Formula & Symmetry & Case & Functional & Remark & ΔHf (EF = E_VBM + Eg/2) [eV] & Preferred defect charge q with the electron chemical potential at mid-gap [e] \\
\hline
ferroelectric LiTaO3 & R3c & Ti on Ta's site, with the pure elements as reservoirs & rev-vdW-DF2 with HSE06 band edges & not checked against measurements & 0.74 & -1 \\